Computed values

* Ga2TeS2 in I41md, no. 109, start: r²SCAN: GW (G0W0@r²SCAN) calculated band gap Eg 3.53 eV
* K3AlO3 in C2/m, no. 12: HSEsol calculated band gap Eg 4.65 eV
* WMo3 (311) in Fm-3m, no. 225: r²SCAN vacuum work function 3.91 eV
* La8Ti8Sb7PO48 in P312, no. 149: HSEsol formation enthalpy -2.81 eV/atom
* CuHg12Cd11O24 in C2/m, no. 12: r²SCANh (remark: the magnetic order is undecided) total magnetic moment per atom 0.02 μB/atom
* Rb2CdSiSe4 in I-42m, no. 121: r²SCAN+rVV10 total magnetic moment per atom 0.00 μB/atom
* Ca35NbN12Te18 in P1, no. 1: r²SCAN+rVV10 (remark: the magnetic order is undecided) total magnetic moment per atom 0.05 μB/atom
* YAlN2 in Pna21, no. 33: r²SCAN bulk elastic modulus 155 GPa